Simulation summary

Task: estimate the DFT-r2SCAN result for H hopping between interstitial positions in B3 AlAs (path: the lowest for long-range travel, charge +1) (remark: not checked against measurements).
Answer: lowest eigenvalue of the saddle-point elastic dipole tensor relative to the orientation-averaged ground state (positive for lattice expansion) -6.5 eV, middle eigenvalue of ΔP = P_saddle − ⟨P_ground state⟩, with ⟨ ⟩ the average over orientations (positive for lattice expansion) -1.7 eV and largest eigenvalue of ΔP_ij = P_ij(saddle) − ⟨P_ij(ground state)⟩ averaged over orientations (positive for lattice expansion) -1.5 eV

Task: estimate the DFT-r2SCAN result for vacancy-mediated F diffusion on the O sublattice in α-quartz GeO2 (space group P3_121) (path: the lowest for long-range travel, charge +1) (remark: a rival form or path lies close; not checked against measurements).
Answer: lowest eigenvalue of the saddle-point elastic dipole tensor relative to the orientation-averaged ground state (positive for lattice expansion) -6.4 eV, middle eigenvalue of ΔP = P_saddle − ⟨P_ground state⟩, with ⟨ ⟩ the average over orientations (positive for lattice expansion) -1.0 eV and largest eigenvalue of ΔP_ij = P_ij(saddle) − ⟨P_ij(ground state)⟩ averaged over orientations (positive for lattice expansion) 0.6 eV

Task: estimate the DFT-r2SCAN result for vacancy-mediated Ge diffusion on the Si sublattice in CaF2-type CoSi2 (path: the lowest for long-range travel) (remark: a rival form or path lies close; not checked against measurements).
Answer: lowest eigenvalue of the saddle-point elastic dipole tensor relative to the orientation-averaged ground state (positive for lattice expansion) -3.6 eV, middle eigenvalue of ΔP = P_saddle − ⟨P_ground state⟩, with ⟨ ⟩ the average over orientations (positive for lattice expansion) -1.6 eV and largest eigenvalue of ΔP_ij = P_ij(saddle) − ⟨P_ij(ground state)⟩ averaged over orientations (positive for lattice expansion) 14.4 eV

Q: What does DFT-HSE06 give for Ti migration by the interstitial mechanism in Si2N2O (space group Cmc21) (path: the lowest for long-range travel along one line, charge +2) (remark: a rival form or path lies close; the supercell may bias an open shell's anisotropy; not checked against measurements)?
A: The lowest eigenvalue of the saddle-point elastic dipole tensor relative to the orientation-averaged ground state (positive for lattice expansion) is 2.0 eV, the middle eigenvalue of ΔP = P_saddle − ⟨P_ground state⟩, with ⟨ ⟩ the average over orientations (positive for lattice expansion) is 2.8 eV and the largest eigenvalue of ΔP_ij = P_ij(saddle) − ⟨P_ij(ground state)⟩ averaged over orientations (positive for lattice expansion) is 11.0 eV.

Task: estimate the DFT-r2SCAN result for Sn hopping between interstitial positions in o-HfO2 (space group Pca2_1) (path: the lowest for long-range travel along one line, charge +4) (remark: depends on the cell's size; not checked against measurements).
Answer: lowest eigenvalue of the saddle-point elastic dipole tensor relative to the orientation-averaged ground state (positive for lattice expansion) -22.4 eV, middle eigenvalue of ΔP = P_saddle − ⟨P_ground state⟩, with ⟨ ⟩ the average over orientations (positive for lattice expansion) -3.0 eV and largest eigenvalue of ΔP_ij = P_ij(saddle) − ⟨P_ij(ground state)⟩ averaged over orientations (positive for lattice expansion) 17.4 eV

Q: What does DFT-HSE06 give for O hopping between interstitial positions in diamond (C) (path: the lowest for long-range travel, charge 0) (remark: the same calculation in r2SCAN missed its lab check)?
A: The lowest eigenvalue of the saddle-point elastic dipole tensor relative to the orientation-averaged ground state (positive for lattice expansion) is -18.6 eV, the middle eigenvalue of ΔP = P_saddle − ⟨P_ground state⟩, with ⟨ ⟩ the average over orientations (positive for lattice expansion) is -13.6 eV and the largest eigenvalue of ΔP_ij = P_ij(saddle) − ⟨P_ij(ground state)⟩ averaged over orientations (positive for lattice expansion) is 31.8 eV.

Task: estimate the DFT-HSE06 result for Cl migration by the vacancy mechanism in theta-Al2O3 (space group C2/m) (path: the lowest for long-range travel along one line, on O's site, paired with a vacancy of O, charge +3) (remark: not checked against measurements).
Answer: lowest eigenvalue of the saddle-point elastic dipole tensor relative to the orientation-averaged ground state (positive for lattice expansion) -13.1 eV, middle eigenvalue of ΔP = P_saddle − ⟨P_ground state⟩, with ⟨ ⟩ the average over orientations (positive for lattice expansion) 7.6 eV and largest eigenvalue of ΔP_ij = P_ij(saddle) − ⟨P_ij(ground state)⟩ averaged over orientations (positive for lattice expansion) 15.1 eV

Q: What does DFT-r2SCAN give for vacancy-mediated Pt diffusion on the Ru sublattice in hcp Ru (space group P6_3/mmc) (path: the lowest for long-range travel within one plane) (remark: a rival form or path lies close; the same calculation in PBEsol missed its lab check)?
A: The lowest eigenvalue of the saddle-point elastic dipole tensor relative to the orientation-averaged ground state (positive for lattice expansion) is 1.7 eV, the middle eigenvalue of ΔP = P_saddle − ⟨P_ground state⟩, with ⟨ ⟩ the average over orientations (positive for lattice expansion) is 6.3 eV and the largest eigenvalue of ΔP_ij = P_ij(saddle) − ⟨P_ij(ground state)⟩ averaged over orientations (positive for lattice expansion) is 10.3 eV.

Task: estimate the DFT-r2SCAN result for vacancy-mediated Be diffusion on the Ga sublattice in monoclinic Ga2O3 (path: the lowest for long-range travel along one line, charge -4) (remark: the pair may not be bound; a rival form or path lies close; not checked against measurements).
Answer: lowest eigenvalue of the saddle-point elastic dipole tensor relative to the orientation-averaged ground state (positive for lattice expansion) -3.7 eV, middle eigenvalue of ΔP = P_saddle − ⟨P_ground state⟩, with ⟨ ⟩ the average over orientations (positive for lattice expansion) 2.0 eV and largest eigenvalue of ΔP_ij = P_ij(saddle) − ⟨P_ij(ground state)⟩ averaged over orientations (positive for lattice expansion) 9.4 eV

Task: estimate the DFT-PBEsol result for Co migration by the vacancy mechanism in Ag (space group Fm-3m) (path: the lowest for long-range travel, on Ag's site, paired with a vacancy of Ag) (remark: a rival form or path lies close; this method missed its lab check).
Answer: lowest eigenvalue of the saddle-point elastic dipole tensor relative to the orientation-averaged ground state (positive for lattice expansion) 0.2 eV, middle eigenvalue of ΔP = P_saddle − ⟨P_ground state⟩, with ⟨ ⟩ the average over orientations (positive for lattice expansion) 1.6 eV and largest eigenvalue of ΔP_ij = P_ij(saddle) − ⟨P_ij(ground state)⟩ averaged over orientations (positive for lattice expansion) 6.3 eV